DFT results

Task: estimate the r2SCAN meta-GGA result for ZrRh4Ir (Cmmm).
Answer: ρ_calc 12.98 g/cm^3, energy relative to competing phases 41 meV per atom, E_coh 6.23 eV per atom and DOS(EF) 1.03 per eV per atom

Task: estimate the r2SCAN+rVV10 result for MgSc₂TaS₆ (Pm, no. 6).
Answer: ρ_calc 4.06 g/cm^3, energy relative to competing phases 114 meV per atom, E_coh 5.40 eV per atom and DOS(EF) 0.22 per eV per atom

Q: What does r2SCAN meta-GGA give for Ca₂La₃Ge₅ (C222₁, no. 20)?
A: The ρ_calc is 5.34 g/cm^3, the energy relative to competing phases is 19 meV per atom, the E_coh is 4.41 eV per atom and the DOS(EF) is 0.32 per eV per atom.

Q: What does r2SCAN meta-GGA give for Fe3Co4 (C2/m)?
A: The ρ_calc is 8.45 g/cm^3, the energy relative to competing phases is 49 meV per atom, the E_coh is 4.84 eV per atom and the DOS(EF) is 0.53 per eV per atom.

Q: What does r2SCAN meta-GGA give for W4Fe2Ge (Cmmm)?
A: The ρ_calc is 14.83 g/cm^3, the energy relative to competing phases is 105 meV per atom, the E_coh is 6.36 eV per atom and the DOS(EF) is 0.47 per eV per atom.

Q: What does r2SCAN meta-GGA give for AlTi₃O₆ (Pna2₁, no. 33)?
A: The ρ_calc is 4.21 g/cm^3, the energy relative to competing phases is 40 meV per atom and the E_coh is 6.63 eV per atom.

Q: What does r2SCAN meta-GGA give for CaAl₂TaS₆ (P2₁, no. 4)?
A: The ρ_calc is 3.45 g/cm^3, the energy relative to competing phases is 37 meV per atom and the E_coh is 4.96 eV per atom.

Task: estimate the r2SCAN+rVV10 result for PtTiF₇ (C2/c, no. 15).
Answer: ρ_calc 5.14 g/cm^3, energy relative to competing phases 42 meV per atom and E_coh 4.51 eV per atom